First-principles data

| Formula | Space group | Case | Theory | Remark | Defect formation energy [eV] |
|---|---|---|---|---|---|
| ordered La3SnTe1.5S0.5 | P-1 | neutral H_i, 36-site supercell, all Δμ = 0 relative to the elemental phases | HSE06 | doubtful: it includes the strain energy of another functional's geometry | -0.27 |
| Cs2NaInBr6 | Fm-3m | neutral Cs interstitial, 30-atom cell, from the pure elements | PBEsol | - | -0.34 |
| scandium(III) selenide | R-3 | neutral Sc_i, supercell size: 40 atoms, chemical potential limit: Sc-rich | PET-OMat-S (machine-learned potential) | - | -1.85 |
| Sc4Au2AgGa | R-3m | neutral V_Ag, 32-site supercell, all Δμ = 0 relative to the elemental phases | TM | doubtful: it includes the strain energy of another functional's geometry | 1.23 |
| Ta2W2MoRu5 | P2/m | neutral Mo_Ru (next to 6 Ru, 4 Ta and 4 W), 30-site supercell, all Δμ = 0 relative to the elemental phases | MACE-MPA-0 (machine-learned potential) | - | 0.61 |
| lithium manganese borate | P-6 | neutral F_i, 36-site supercell, all Δμ = 0 relative to the elemental phases | r2SCAN+rVV10 | not the ground state | -2.19 |
| Pd15CuIn4 | P4/mmm | neutral N interstitial, 40-atom cell, from the pure elements | OFR2 | doubtful: it includes the strain energy of another functional's geometry | 1.07 |
| Ti4ZnInN2 | P-6m2 | neutral Ti_In, 32-site supercell, all Δμ = 0 relative to the elemental phases | r2SCAN+D3(BJ) | - | 0.63 |